Computed values

Crystal & Symmetry & System & Theory & Average volume per atom [A^3/atom] \\
\hline
Ga$_{2}$AlN$_{3}$ & P3m1 & +1.5% uniaxial strain along [0001] & PET-MAD-S 1.6 (machine-learned potential) & 11.2 \\